PBEsol gives β-BeO (+4.5% biaxial strain in the (110) plane, other dimensions held) a strain energy of 43.96 meV atom⁻¹ and a mean biaxial stress (tension positive) of 20.05 GPa.